First-principles data

1. Bi2BrI3Cl2, atomically thin sheet: PET-MAD-S 1.6+D3(BJ) (machine-learned potential) energy of mixing from Bi2BrI5 and Bi2BrCl5 as such sheets 4.424 meV/atom